DFT results

HSE06 on r2SCAN geometries run on amorphous phase of InGaZnO₄ (270 K/ps quench), In atom (bonded to 5 O at 2.00 to 2.35 Å), defect-free, quenched sample 3 (remark: such values missed their lab check, which had only other elements; a learned potential made the glass; the sign means little, as η is near 1) finished: ¹¹⁵In quadrupole coupling C_Q (eQV_zz/h) = 307 MHz